Compound	Space group	Case	Theory	Remark	Result
GePtZr	F-43m	-4.5% biaxial strain in the (001) plane, other dimensions held	PET-OMat-S (machine-learned potential)	-	energy relative to the unstrained cell 90.60 meV/atom; mean in-plane stress, positive in tension -17.87 GPa
defect zinc-blende P<sub>4</sub>Si<sub>3</sub>	-	-1.5% biaxial strain in the (110) plane	MACE-MPA-0+D3(BJ) (machine-learned potential)	-	energy relative to the unstrained cell 4.397 meV/atom; mean in-plane stress, positive in tension -2.620 GPa
NaNiO<sub>2</sub>	P2<sub>1</sub>/c	+3% shear strain between [100] and [010]	PET-OMat-S (machine-learned potential)	-	energy relative to the unstrained cell 1.568 meV/atom; shear stress 1.631 GPa
Pd<sub>2</sub>Ta	Cmcm	-0.8% biaxial strain in the (001) plane	r²SCAN	doubtful	energy relative to the unstrained cell 2.982 meV/atom; mean in-plane stress, positive in tension -3.882 GPa
CaWO4	P2/c	+1.6% biaxial strain in the (100) plane	r²SCAN	-	energy relative to the unstrained cell 3.549 meV/atom; mean in-plane stress, positive in tension 2.715 GPa
ScIn2N3	P-3m1	-0.75% biaxial strain in the (0001) plane	r²SCAN	-	energy relative to the unstrained cell 2.129 meV/atom; mean in-plane stress, positive in tension -3.391 GPa
LaInO3	P63/mmc	-1.2% biaxial strain in the (0001) plane	GGA-PBEsol	-	energy relative to the unstrained cell 2.952 meV/atom; mean in-plane stress, positive in tension -2.443 GPa
NiCuAl	Cmcm	+1.2% biaxial strain in the (010) plane	PET-OMat-S (machine-learned potential)	-	energy relative to the unstrained cell 2.817 meV/atom; mean in-plane stress, positive in tension 3.076 GPa